Simulation summary

Crystal & Symmetry & System & Theory & Surface energy [J/m2] \\
\hline
Cs$_2$SnCl$_2$I$_2$(100) & I4/mmm & slab thickness = 11.1 Å & PBEsol & 0.13 \\
Pd$_3$Au$_4$(010) & Immm & slab thickness = 7.9 Å & r2SCAN & 1.47 \\